{"compound": "Sr2Pt7O18", "space_group": "P-1", "method": "r2SCAN", "formation energy [eV per atom]": -1.02}
{"compound": "TiRe", "space_group": "Pm-3m", "method": "r2SCAN", "formation energy [eV per atom]": -0.43}
{"compound": "BaNi6Ga4", "space_group": "P-6m2", "method": "r2SCAN", "formation energy [eV per atom]": -0.23}
{"compound": "CsCmGeS4", "space_group": "P212121", "method": "r2SCAN+rVV10", "formation energy [eV per atom]": -1.46}
{"compound": "Ti2WPd", "space_group": "P4/mmm", "method": "r2SCAN", "formation energy [eV per atom]": -0.35}
{"compound": "Zr6Fe2Ir", "space_group": "Immm", "method": "r2SCAN", "formation energy [eV per atom]": -0.22}
{"compound": "LaHfAuAs3", "space_group": "P21/m", "method": "r2SCAN", "formation energy [eV per atom]": -0.99}
{"compound": "NiPd5Se", "space_group": "P4/mmm", "method": "r2SCAN", "formation energy [eV per atom]": -0.09}
{"compound": "Cs2KNp3O12", "space_group": "R-3m", "method": "r2SCAN", "formation energy [eV per atom]": -2.62}
{"compound": "YCuC", "space_group": "C2/m", "method": "r2SCAN", "formation energy [eV per atom]": -0.29}
{"compound": "Mg2Ir4In2B", "space_group": "I4/mmm", "method": "r2SCAN", "formation energy [eV per atom]": -0.38}
{"compound": "Ca6N3ICl2", "space_group": "P-3m1", "method": "r2SCAN", "formation energy [eV per atom]": -1.67}
{"compound": "BaCu2(PO4)2·H2O", "space_group": "P212121", "method": "r2SCAN+U", "formation energy [eV per atom]": -2.07}
{"compound": "CaBiPuO6", "space_group": "P-31c", "method": "r2SCAN+U", "formation energy [eV per atom]": -2.26}
{"compound": "CuScSnTe3", "space_group": "Pnma", "method": "r2SCAN+rVV10", "formation energy [eV per atom]": -0.67}
{"compound": "ZnIn3", "space_group": "Pnma", "method": "r2SCAN", "formation energy [eV per atom]": 0.04}
{"compound": "Ag2ZnZr2F14", "space_group": "C2/m", "method": "r2SCAN", "remark": "Its Ag is formally divalent, but has no moment here. Opposed spins weren't tried, and may lie lower and have a far wider gap, so this state and its values may be false", "formation energy [eV per atom]": -2.94}
{"compound": "Rb2LiSn4", "space_group": "P-1", "method": "r2SCAN", "formation energy [eV per atom]": -0.35}
{"compound": "PuTiF6", "space_group": "P-1", "method": "r2SCAN+U", "formation energy [eV per atom]": -3.86}
{"compound": "V2MnCoIr2Ga2", "space_group": "P-4m2", "method": "r2SCAN", "formation energy [eV per atom]": -0.45}
{"compound": "TlMnSbTe3", "space_group": "P21/m", "method": "r2SCAN+rVV10", "formation energy [eV per atom]": -0.34}
{"compound": "MgNiCu14", "space_group": "Amm2", "method": "r2SCAN", "formation energy [eV per atom]": 0.01}
{"compound": "K2TlCeSe4", "space_group": "P2/m", "method": "r2SCAN+rVV10", "formation energy [eV per atom]": -1.36}
{"compound": "TiNb12In3", "space_group": "Pmmm", "method": "r2SCAN", "formation energy [eV per atom]": -0.06}
{"compound": "URuGa5", "space_group": "P4/mmm", "method": "r2SCAN", "formation energy [eV per atom]": -0.44}
{"compound": "CsCo2As2", "space_group": "I4/mmm", "method": "r2SCAN", "formation energy [eV per atom]": -0.37}
{"compound": "Ba2BiZrO6", "space_group": "P-1", "method": "r2SCAN", "formation energy [eV per atom]": -2.74}
{"compound": "Sr2Zn7In", "space_group": "P-4m2", "method": "r2SCAN", "formation energy [eV per atom]": -0.27}
{"compound": "Sr5Al2Sb6", "space_group": "Pnma", "method": "r2SCAN+rVV10", "formation energy [eV per atom]": -0.99}
{"compound": "MgNiPdSn", "space_group": "F-43m", "method": "r2SCAN", "formation energy [eV per atom]": -0.42}
{"compound": "La12InSi6", "space_group": "Im-3", "method": "r2SCAN", "formation energy [eV per atom]": -0.60}
{"compound": "Ag2GaAl6", "space_group": "Immm", "method": "r2SCAN", "formation energy [eV per atom]": 0.07}